DFT results

Crystal  Symmetry  Functional  Lowest optical phonon frequency at Γ (imaginary shown as negative) [cm-1]
TiNbSb  P4/nmm  vdW-DF-cx  103.6